Calculated properties

At the RPBE ΔSCF on r2SCAN+rVV10 geometries level, a surface Si atom (bonded to 4 Ti and 3 Si, and to Ga of the adsorbate; level with the adsorbate-free surface's top heavy atom) beside reacted GaMe3 (split into C2H6Ga (on Si and Ti) and CH3 (on Si and Ti)) on clean C54-TiSi$_{2}$(001) slab (adsorbed at a surface density of 0.64 × 10¹⁴ per cm²) (remark: its lab check passed, but had no case like this; the thin slab distorts; the surface is metastable, as it has a lower form; other products may be lower) shows a core-level Si 2p3/2 binding energy (from the Fermi level, calibrated to one measured line) of 99.08 eV and a core-level Si 2p3/2 binding-energy shift (relative to the substrate's own line) of 0.00 eV.
According to HSE06 ΔSCF on r2SCAN+rVV10 geometries, a surface Si atom (bonded to 4 Si, and to Ru of the adsorbate; 0.8 Å below the adsorbate-free surface's top heavy atom) beside reacted RuO4 (split into Ru (on Si), 2 × OH (with H from the slab, on Si) and 2 × O (on Si)) on H/Si(111) (1 ML, one H on each top Si) (adsorbed at a surface density of 0.87 × 10¹⁴ per cm²) (remark: its lab check passed, but had no case like this; other products may be lower) has a core-level Si 2p3/2 binding energy (from the vacuum level of the adsorbate-free surface, calibrated to one measured line) of 103.47 eV and a core-level Si 2p3/2 binding-energy shift (relative to the substrate's own line) of -0.59 eV.
According to PBEsol ΔSCF on r2SCAN+rVV10 geometries, a surface Si atom (bonded to 3 O, and to O of the adsorbate; 0.5 Å below the adsorbate-free surface's top heavy atom) beside reacted atomic O (turned into OH (with H from the slab, on Si)) on α-cristobalite SiO2(101) with 4.9 Si-H per nm² (adsorbed at a surface density of 0.61 × 10¹⁴ per cm²) (remark: its lab check passed, but had no case like this; other products may be lower) has a core-level Si 2p3/2 binding energy (from the vacuum level of the adsorbate-free surface, calibrated to one measured line) of 108.19 eV and a core-level Si 2p3/2 binding-energy shift (relative to the substrate's own line) of 0.05 eV.
According to RPBE ΔSCF on r2SCAN+rVV10 geometries, a surface Si atom (bonded to 4 Co and 2 Si, and to Ta of the adsorbate; 1.5 Å below the adsorbate-free surface's top heavy atom) beside reacted TaCl5 (split into Cl3Ta (on Co and Si), Cl (on Si) and Cl (on Co and Si)) on adsorbate-free (111) surface of CoSi$_{2}$ with Si/Co/Si as its top three atomic layers (adsorbed at a surface density of 0.91 × 10¹⁴ per cm²) (remark: its lab check passed, but had no case like this; other products may be lower) has a core-level Si 2p3/2 binding energy (from the Fermi level, calibrated to one measured line) of 99.39 eV and a core-level Si 2p3/2 binding-energy shift (relative to the substrate's own line) of -0.11 eV.
At the PBEsol ΔSCF on r2SCAN+rVV10 geometries level, a Si atom (bonded to 3 H and N, and to N of the surface) of intact adsorbed SiH3(NiPr2) on clean (100)-oriented TiN surface (adsorbed at a surface density of 0.86 × 10¹⁴ per cm²) (remark: its lab check passed, but had no case like this) shows a core-level Si 2p3/2 binding energy (from the Fermi level, calibrated to one measured line) of 101.47 eV.
At the RPBE ΔSCF on r2SCAN+rVV10 geometries level, a surface Si atom (bonded to 4 Ni and Si, and to C of the adsorbate; 0.2 Å above the adsorbate-free surface's top heavy atom) beside reacted AlMeCl2 (split into AlCl2 (on Ni and Si) and CH3 (on Si)) on bare, unpassivated NiSi(010) (space group No. 62, Pnma setting, b shortest) (adsorbed at a surface density of 0.89 × 10¹⁴ per cm²) (remark: its lab check passed, but had no case like this; the thin slab distorts; the surface is metastable, as it has a lower form; other products may be lower) shows a core-level Si 2p3/2 binding energy (from the Fermi level, calibrated to one measured line) of 99.25 eV and a core-level Si 2p3/2 binding-energy shift (relative to the substrate's own line) of -0.43 eV.
According to HSE06 ΔSCF on r2SCAN+rVV10 geometries, a Si atom (bonded to 3 C and Cl) of intact adsorbed SiMe3Cl on a-Al$_{2}$O$_{3}$ with F coverage of 7.2 nm⁻² (adsorbed at a surface density of 0.90 × 10¹⁴ per cm²) (remark: its lab check passed, but had no case like this; one small patch, and a learned potential made the glass; the surface is metastable, as it has a lower form) has a core-level Si 2p3/2 binding energy (from the vacuum level of the adsorbate-free surface, calibrated to one measured line) of 107.71 eV.
According to RPBE ΔSCF on r2SCAN+rVV10 geometries, a Si atom (bonded to 2 H and 2 Br) of gaseous dibromosilane (SiH2Br2) (gas phase, single molecule) has a core-level Si 2p3/2 binding energy (from the vacuum level, calibrated to one measured line) of 108.35 eV and a core-level Si 2p3/2 binding-energy shift (relative to Si bonded to 4 H in gaseous SiH4) of 1.25 eV.